First-principles data

GGA-PBEsol run on rhombohedral AlCu6F12Ga (R-3m) (remark: doubtful) finished: near-Fermi-level density of states (DOS, window half-width ≈ 0.4 eV) = 0.248 states/eV per atom
GGA-PBE run on TaCo3 (R-3m) finished: near-Fermi-level density of states (DOS, window half-width ≈ 0.4 eV) = 1.035 states/eV per atom
GGA-PBEsol run on hexagonal Ag10KY (P6/mmm), uniaxially strained by -0.8% along [1-100] finished: near-Fermi-level density of states (DOS, window half-width ≈ 0.4 eV) = 0.412 states/eV per atom, strain energy = 0.290 meV/atom, uniaxial stress (+ tensile, − compressive) = -0.570 GPa
GGA-PBEsol run on rhombohedral N7NbZr6 (R-3m), (0001) in-plane biaxial strain of -1.5%, no out-of-plane cell relaxation finished: near-Fermi-level density of states (DOS, window half-width ≈ 0.4 eV) = 0.322 states/eV per atom, strain energy = 10.71 meV/atom, direction-averaged in-plane stress σip (positive for tension) = -10.14 GPa